* In3TaS4 (I-43m): HSE06 with spin-orbit coupling where it matters, at 300 K m*_DOS,h (HSE06) 10.33 m0
* Ca2Gd3Bi3TeO13 (C2/m): HSE06 (remark: the magnetic order is undecided) net magnetization 0.00 μB per atom
* AgTaW3S8 (P63/mmc), (0001) facet: r2SCAN (remark: may be polar) surface energy σ 0.35 J/m2
* Sn2(OH)Cl2F3 (P1), scheme: MBD-FI, parts: layers: HSE06+TS (on r2SCAN+rVV10's structures) exfoliation energy per unit area (HSE06+TS-vdW) 31.0 meV/Å^2
* Sb2O3 (R-3c): r2SCAN net magnetization 0.00 μB per atom
* CaAgSF (Pcca): r2SCAN+rVV10 atomic volume 17.0 A^3/atom
* Al2HfO5 (Cmcm): HSEsol, of the electrons alone, at long wavelengths refractive index 1.800, birefringence 0.065
* clinopyroxene CaZnGe2O6 (C2/c): HSE06 calculated energy gap 4.51 eV
* Zn7Sn(SH)8Cl8 (P1): r2SCAN bulk modulus 11 GPa
* MnTi23O48 (Cm): r2SCAN+U (remark: the magnetic order is undecided) net magnetization 0.04 μB per atom
* La6GeTe5 (P-3m1): rev-vdW-DF2 net magnetization 0.00 μB per atom
* CsPtAu2Ga4 (P4/mmm): r2SCAN+rVV10 shear modulus of elasticity 16 GPa, Young modulus 41 GPa
* Na3NbSe4 (Fdd2), (511) surface: r2SCAN+rVV10 (remark: perhaps lowered by a distortion) surface energy σ 0.36 J/m2
* TlBa4InTa2O12 (R-3): r2SCAN density ρ 8.06 g/cc, decomposition energy (negative if stable) 2 meV atom⁻¹, E_coh 5.93 eV per atom
* NiAu31Tl15PbSb4P28 (Pm), (001) surface, slab: large: r2SCAN r²SCAN ΔE_ads(H) 0.33 eV
* CsZn4Ga5Te3Se9 (P1): r2SCAN+rVV10 shear modulus of elasticity 23 GPa, Young modulus 57 GPa